Calculated properties

1. C20H22CuO4 in P-1: r²SCAN+rVV10 shifted to the HSE06 gap photon energy hν at the 1 per micron onset of direct absorption 3.43 eV, calculated absorption edge offset above E<sub>g</sub> 0.46 eV, photon energy hν at the 10 per micron onset of direct absorption 3.52 eV, 589 nm absorption coefficient due to k-conserving transitions 0.00 per μm, ideal solar cell efficiency η (thickness L = 0.5 μm, direct absorption) 1.5 %
2. KAuZrS3 in P21/m: DFT (r2SCAN) energy above the convex hull 21 meV atom⁻¹, cohesive energy E<sub>c</sub> 4.47 eV per atom, mass density 4.91 g/cm³, DFT+SOC formation energy -1.339 eV per atom